First-principles data

Calculations on the reaction O-[C3H9Si]* + Ta(NMe2)5 → O-Ta(NMe2)4* + [C3H9Si]NMe2 (Ta(NMe2)5 = pentakis(dimethylamido)tantalum) at a full inhibitor layer of (dimethylamino)trimethylsilane (bound by SiMe3(NMe2) + H* → SiC3H9* + C2H7N; 2.8 per nm²) on amorphous SiO2 with 4.1 OH per nm² (1.45 nm² cell) with ωB97M-V//r2SCAN+rVV10 (remark: not checked against measurements; from a constrained structure, not a true saddle; one patch of a glass that a learned potential made; the slab has a lower form) yield a transition-state energy (relative to the separated reactants) of 2.65 eV and an activation barrier (from the adsorbed state) of 3.41 eV.